a free-standing (-201) film of 2 cation layers cut from β (C2/m) Ga2O3, indexed on a 12.2 × 3.0 × 5.8 Å cell, bare by r2SCAN+rVV10 (remark: not checked against measurements; the film left that phase as it relaxed, and what it became depends on the search) => excess stress per face along the cell's 3.04 Å edge (positive if tensile) 1.63 N/m, excess stress per face perpendicular to the cell's 3.04 Å edge (positive if tensile) -0.81 N/m, magnitude of the shear excess stress per face along the cell's 3.04 Å edge 0.00 N/m